HSE06 on r2SCAN geometries run on amorphous In-Ga-Zn oxide (In:Ga:Zn = 1:3:6), Ga atom (bonded to 4 O at 1.79 to 1.92 Å), defect-free, quenched sample 8 (remark: such values missed their lab check; a learned potential made the glass) finished: ⁷¹Ga C_Q = 16.6 MHz
LAK on r2SCAN geometries run on amorphous In-Ga-Zn oxide (In:Ga:Zn = 1:4:1), Ga atom (bonded to 4 O; 3.76 Å from the defect) at an O vacancy (charge 0; the missing O was bonded to 2 Ga and 1 Zn; nearest metals Ga at 1.5 Å, Ga at 1.6 Å, Zn at 2.7 Å, Ga at 3.0 Å and Ga at 3.5 Å) (remark: such values missed their lab check; a learned potential made the glass) finished: ⁷¹Ga C_Q = 20.2 MHz
LAK on r2SCAN geometries run on amorphous InGaZnO_x (In/Ga/Zn molar ratio 2/3/1), Ga atom (bonded to 4 O; 3.04 Å from the defect) at interstitial H (charge -1; as a hydroxyl; nearest metals Zn at 2.4 Å, Ga at 2.6 Å, In at 2.7 Å, In at 2.8 Å and Ga at 3.0 Å) (remark: such values missed their lab check; a learned potential made the glass; it may ionize in a larger cell; metals trap two of the electrons, and in HSE06 such forms are almost never as stable as charge +1) finished: ⁷¹Ga C_Q = 24.2 MHz
r2SCAN run on InGaZnO₄ (amorphous, quench rate = 3 K/ps), Ga atom (bonded to 5 O; to 4 O without the defect; 2.50 Å from the defect) at an O vacancy (charge +2; the missing O was bonded to 2 In and 1 Ga; nearest metals In at 2.0 Å, Ga at 2.1 Å, Ga at 2.5 Å, In at 2.7 Å and Ga at 3.3 Å) (remark: such values missed their lab check; a learned potential made the glass; the sign means little, as η is near 1) finished: ⁷¹Ga C_Q = 17.4 MHz, electric field gradient asymmetry parameter = 0.92
LAK on r2SCAN geometries run on amorphous gallium-zinc oxide (5:1 Ga:Zn), Ga atom (bonded to 5 O; 3.24 Å from the defect) at interstitial H (charge -1; as a hydroxyl; nearest metals Ga at 2.4 Å, Ga at 2.6 Å, Zn at 2.6 Å, Ga at 2.7 Å and Zn at 2.9 Å) (remark: such values missed their lab check; a learned potential made the glass; metals trap two of the electrons; includes a lasting rearrangement of the glass) finished: ⁷¹Ga C_Q = -16.0 MHz
HSE06 on r2SCAN geometries run on amorphous form of Ga₂O₃, Ga atom (bonded to 4 O; 3.49 Å from the defect) at an O vacancy holding two H (charge 0; as two H on metals; the missing O was bonded to 3 Ga; nearest metals Ga at 1.6 Å, Ga at 2.0 Å, Ga at 2.1 Å, Ga at 3.0 Å and Ga at 3.6 Å) (remark: such values missed their lab check; a learned potential made the glass) finished: ⁷¹Ga C_Q = 9.7 MHz
HSE06 on r2SCAN geometries run on amorphous In-Ga oxide (In:Ga = 1:5), Ga atom (bonded to 5 O; 3.74 Å from the defect) at interstitial H (charge -1; as a hydroxyl; nearest metals Ga at 2.6 Å, In at 2.7 Å, Ga at 2.8 Å, Ga at 2.9 Å and Ga at 3.2 Å) (remark: such values missed their lab check; a learned potential made the glass; metals trap two of the electrons, and in HSE06 such forms are almost never as stable as charge +1; includes a lasting rearrangement of the glass) finished: ⁷¹Ga C_Q = 16.3 MHz
LAK on r2SCAN geometries run on amorphous gallium-zinc oxide (1:1 Ga:Zn), Ga atom (with a share of the trapped electrons; neighbours O at 1.92, 1.92 and 2.07 Å; nearest metal Zn at 2.36 Å; 3.43 Å from the defect) at interstitial H (charge -1; as a hydroxyl; nearest metals Ga at 2.4 Å, Zn at 2.5 Å, Zn at 2.5 Å, Ga at 2.8 Å and Ga at 3.0 Å) (remark: such values missed their lab check; a learned potential made the glass; metals trap two of the electrons) finished: ⁷¹Ga C_Q = -26.8 MHz, electric field gradient asymmetry parameter = 0.80
r2SCAN run on amorphous InGaZnO_x (In/Ga/Zn molar ratio 2/1/2), Ga atom (bonded to 5 O; 3.85 Å from the defect) at an O vacancy (charge +2; the missing O was bonded to 2 In and 1 Zn; nearest metals In at 2.3 Å, Zn at 2.6 Å, Zn at 2.8 Å, In at 2.9 Å and Zn at 3.2 Å) (remark: such values missed their lab check; a learned potential made the glass) finished: ⁷¹Ga C_Q = -18.5 MHz, electric field gradient asymmetry parameter = 0.13
LAK on r2SCAN geometries run on amorphous indium-gallium oxide (1:2 In:Ga), Ga atom (bonded to 4 O and 1 H; to 4 O without the defect; 1.97 Å from the defect) at an O vacancy holding two H (charge +2; as one H on metal and a hydroxyl; the missing O was bonded to 3 Ga; nearest metals Ga at 2.0 Å, Ga at 2.1 Å, Ga at 2.3 Å, Ga at 2.8 Å and Ga at 3.1 Å) (remark: such values missed their lab check; a learned potential made the glass) finished: ⁷¹Ga C_Q = 23.3 MHz
LAK on r2SCAN geometries run on amorphous indium-gallium oxide (1:1 In:Ga), Ga atom (bonded to 4 O; 3.70 Å from the defect) at an O vacancy holding one H (charge +1; as H on metal; the missing O was bonded to 1 In and 2 Ga; nearest metals Ga at 1.6 Å, In at 2.1 Å, Ga at 2.1 Å, In at 3.5 Å and Ga at 3.7 Å) (remark: such values missed their lab check; a learned potential made the glass) finished: ⁷¹Ga C_Q = 32.0 MHz
HSE06 on r2SCAN geometries run on amorphous gallium-zinc oxide (2:1 Ga:Zn), Ga atom (bonded to 4 O; to 5 O without the defect; 3.35 Å from the defect) at interstitial H (charge +1; as a hydroxyl; nearest metals Ga at 2.3 Å, Ga at 2.4 Å, Ga at 2.6 Å, Ga at 3.3 Å and Ga at 3.3 Å) (remark: such values missed their lab check; a learned potential made the glass; the sign means little, as η is near 1) finished: ⁷¹Ga C_Q = -20.5 MHz
HSE06 on r2SCAN geometries run on amorphous InGaZnO_x (In/Ga/Zn molar ratio 2/1/3), Ga atom (bonded to 5 O at 1.91 to 2.10 Å), quenched sample no. 5, free of defects (remark: such values missed their lab check; a learned potential made the glass) finished: ⁷¹Ga C_Q = 13.8 MHz
LAK on r2SCAN geometries run on amorphous In-Ga-Zn oxide (In:Ga:Zn = 3:2:1), Ga atom (bonded to 4 O; 3.15 Å from the defect) at an O vacancy with two H 2.1 and 4.1 Å away (charge +2; as one H on metal and a hydroxyl; the missing O was bonded to 1 In and 2 Ga; the metals nearest to the vacant site are Ga at 2.4 Å, In at 2.5 Å, Ga at 2.6 Å, In at 3.2 Å and In at 3.3 Å) (remark: such values missed their lab check; a learned potential made the glass) finished: ⁷¹Ga C_Q = 26.4 MHz
r2SCAN run on amorphous Ga-Zn oxide (Ga:Zn = 1:2), Ga atom (bonded to 5 O; 2.94 Å from the defect) at interstitial H (charge -1; as a hydroxyl; nearest metals Zn at 2.4 Å, Zn at 2.4 Å, Zn at 2.4 Å, Zn at 2.7 Å and Ga at 2.9 Å) (remark: such values missed their lab check; a learned potential made the glass; it may ionize in a larger cell; metals trap two of the electrons, and in HSE06 such forms are almost never as stable as charge +1; includes a lasting rearrangement of the glass) finished: ⁷¹Ga C_Q = -19.4 MHz, electric field gradient asymmetry parameter = 0.29
HSE06 on r2SCAN geometries run on amorphous InGaZnO_x (In/Ga/Zn molar ratio 1/2/1), Ga atom (bonded to 5 O; 2.91 Å from the defect) at interstitial H (charge -1; as a hydroxyl; nearest metals Zn at 2.5 Å, Zn at 2.5 Å, Ga at 2.6 Å, Ga at 2.6 Å and Ga at 2.9 Å) (remark: such values missed their lab check; a learned potential made the glass; metals trap two of the electrons, and in HSE06 such forms are almost never as stable as charge +1; includes a lasting rearrangement of the glass) finished: ⁷¹Ga C_Q = 21.0 MHz